Calculated properties

crystal	symmetry	case	theory	remark	formation energy from the elements [eV per atom]	experiment
Sc4Au4SnGe3	P-43m, cubic	-	DFT-PBEsol	-	-0.76	-
GeSc2Se2Te2	Pmm2, orthorhombic	-	DFT-PBE	-	-0.97	-
lithium hexafluorostannate (Li2SnF6)	P-31m, trigonal	-	DFT-r2SCAN	-	-2.99	-
Zr6FeS2	P-62m, hexagonal	-	DFT (LDA)	-	-0.92	-
ordered Zr0.5Ti0.5O2	Pmc2_1, orthorhombic	-	DFT-PBE	doubtful: it includes the strain energy of another functional's geometry	-3.16	ZrTiO4 (Pbcn): formation enthalpy -2024.1 kJ/mol (298 K)
CsZnBAs2O8	P-1, triclinic	-	DFT-PBE	doubtful: it includes the strain energy of another functional's geometry	-1.58	-
HfIr3Co3As4	Amm2, orthorhombic	-	DFT-PBE	-	-0.26	-
Ga4TeSe3	P2/m	-	r2SCAN+D3(BJ)	-	-0.60	-
In2GaAlAs4	Pm	-	MACE-MPA-0 (machine-learned potential)	-	-0.31	-
La2HfTiO7	Imma, orthorhombic	-	DFT-r2SCAN	-	-3.80	-
ordered InSe0.5S0.5	R3m, rhombohedral	2D sheet, 1L	r2SCAN+D3(BJ)	doubtful: it includes the strain energy of another functional's geometry	-0.66	-
Bi2Sc3InSb2Te12	-	sheet	DFT-PBE	-	-0.56	-
HfSn3Si2Ge2O16	Pmm2	-	DFT-PBEsol	-	-2.17	-
PtNi2	Immm, orthorhombic	-	PET-OMat-S (machine-learned potential)	-	-0.08	-
YLaGe2O7	C2, monoclinic	-	DFT-PBEsol	-	-2.64	-
Mo3NiB3	Cmcm, orthorhombic	-	DFT-PBEsol	-	-0.56	-